According to DFT (r2SCAN), LuAgSe2 in P212121 has an electric field gradient (EFG) Vzz at silver nuclei of 6.77 ×10²¹ V/m², an asymmetry parameter η of the Ag EFG tensor of 0.22, an electric field gradient (EFG) Vzz at lutetium nuclei of 2.67 ×10²¹ V/m², an asymmetry parameter η of the Lu EFG tensor of 0.83, an unsigned quadrupole coupling constant (QCC) of Lu of 225 MHz and a highest Lu NQR frequency of 44.8 MHz.

According to r2SCAN+rVV10, CaNSbSr2 in P4/mmm, tetragonal has an energy above the convex hull of 16 meV/atom, a cohesive energy per atom of 3.95 eV/atom, a theoretical density of 4.50 g/cm³ and a ΔHf (incl. SOC) of -1.207 eV/atom.

At the DFT (r2SCAN) level, BaCeN6W2 in Amm2, orthorhombic shows an energy offset between the first and second valence bands of 0.61 eV.

According to DFT (r2SCAN), Rh5Zn in Cmmm, orthorhombic has an average volume per atom of 13.7 A^3/atom.

At the DFT (r2SCAN) level, GaInZn in C2/m, monoclinic shows a closest Zn–Zn contact distance of 2.60 angstrom, a distance between the nearest zinc and gallium atoms of 2.66 angstrom and a distance between the nearest zinc and indium atoms of 2.72 angstrom.

According to DFT (r2SCAN), CeTb3N4 in P2/c has a distance between the nearest cerium and nitrogen atoms of 2.47 angstrom and a distance between the nearest terbium and nitrogen atoms of 2.47 angstrom.

At the hybrid DFT (HSE06) level, GdOS in Cmce, orthorhombic shows a calculated lowest direct bandgap of 3.15 eV.

According to DFT (r2SCAN), KLaO4Zr in P-421m, tetragonal has an electric field gradient (EFG) Vzz at potassium nuclei of -0.39 ×10²¹ V/m², an asymmetry parameter η of the K EFG tensor of 0.78, an unsigned quadrupole coupling constant (QCC) of K of 0.564 MHz, a highest K NQR frequency of 0.309 MHz, an electric field gradient (EFG) Vzz at lanthanum nuclei of -11.5 ×10²¹ V/m² and an asymmetry parameter η of the La EFG tensor of 0.60.

According to DFT (r2SCAN), Mg8Pd2Sn in Imm2, orthorhombic has a theoretical density of 3.95 g/cm³.

According to DFT (r2SCAN), Pd4Y2Zn5 in Fmmm, orthorhombic has an imaginary part of the interband dielectric function at 3 eV of 10 and an imaginary part of the interband dielectric function at 5 eV of 6.0.

According to hybrid DFT (HSE06), C15H16N2 in P-1, triclinic has a calculated lowest direct bandgap of 3.92 eV and a calculated energy gap including spin-orbit interaction of 3.72 eV.

According to DFT (r2SCAN), Cu5ZnGa2 in P4/mmm has an average QTAIM charge of Cu of -0.12 e, an average QTAIM charge of Zn of 0.23 e and an average QTAIM charge of Ga of 0.18 e.

At the DFT (r2SCAN) level, AlCaY2 in P4/mmm, tetragonal shows an average Bader volume of Ca of 20.5 Å³, an average Bader volume of Y of 32.9 Å³ and an average Bader volume of Al of 35.9 Å³.

At the r2SCAN+rVV10 level, Bi2S4Sn in C2/m, monoclinic shows an electron density-of-states effective mass of 0.41 m_e, a conduction-band effective DOS at 300 K of 6.7e+18 cm⁻³, an energy distance from the lowest conduction band to the next of 0.16 eV, a hole eff. mass of 0.57 m_e, a hole density-of-states effective mass of 1.4 m_e and a VB effective density of states at 300 K of 4.1e+19 cm⁻³.

According to DFT (r2SCAN), B6C3Pa2Sc in P6/mmm, hexagonal has a distance between the nearest boron and carbon atoms of 1.50 angstrom, a distance between the nearest scandium and boron atoms of 2.47 angstrom and a distance between the nearest protactinium and carbon atoms of 2.56 angstrom.

At the DFT (r2SCAN) level, the Mössbauer signal from 99Ru nuclei in CaO4RuSr in I4mm, tetragonal shows a Ru isomer shift δ (vs. Ru metal) of -0.25 mm/s, a Mössbauer quadrupole coupling of ruthenium of -0.15 mm/s, an electric field gradient (EFG) Vzz at ruthenium nuclei of -1.99 ×10²¹ V/m² and an asymmetry parameter η of the Ru EFG tensor of 0.00.

At the DFT (r2SCAN) level, K3Hg4 in Immm shows an unscreened Drude plasma frequency ħω_p of 3.67 eV, a smallest principal Drude plasma energy ħω_p of 2.75 eV, a lowest plasmon energy of 2.05 eV, a width of the transparent region above the plasmon frequency of 0.00 eV, a −Re(ε)/Im(ε) at a wavelength of 633 nm of 0.24 and a solar absorptance of an opaque sample of 45 %.

According to r2SCAN+rVV10, FeNbTe2 in P21/c, monoclinic has a plasma energy ħω_p of 1.29 eV, an rms band velocity at the Fermi level of 2.42 ×10⁵ m/s, an electrical resistivity times electron MFP of 77.9 ×10⁻¹⁶ Ω m², a minimum plasma frequency of 0.72 eV, a plasma frequency along the direction where it is highest of 1.61 eV and a figure of merit ρλ along the optimal transport axis of 51.1 ×10⁻¹⁶ Ω m².

According to DFT (r2SCAN), Ba2O6SbSr in Fm-3m, cubic has an average QTAIM charge of Ba of 1.61 e, an average QTAIM charge of Sr of 1.58 e, an average QTAIM charge of Sb of 3.06 e and an average QTAIM charge of O of -1.31 e.

At the r2SCAN+U level, F6FrTiV in Imma, orthorhombic shows a hole effective mass along the a axis of 2.2 m_e, a mh* along c of 15 m_e and a m*h,b of 29 m_e.

At the DFT (r2SCAN) level, Ta6Al7 in R-3m shows a reflectance at 450 nm of 53 %, a reflectance at 550 nm of 55 %, a reflectance at 633 nm of 56 % and a reflectance at 650 nm of 56 %.

According to DFT (r2SCAN), AsMnNdO in P4/nmm, tetragonal has a valence-band hole effective mass within the ab plane of 0.50 m_e and a mh* along c of 16 m_e.

At the r2SCAN+rVV10 level, C9H6Cl4N4O2 in P-1 shows a mh* (16° from a) of 2.8 m_e and a hole effective mass mh* at 10° from [010] of 6.7 m_e.

At the hybrid DFT (HSE06) level, C10H11NO4 in P-1, triclinic shows a calculated VBM–CBM gap of 3.69 eV.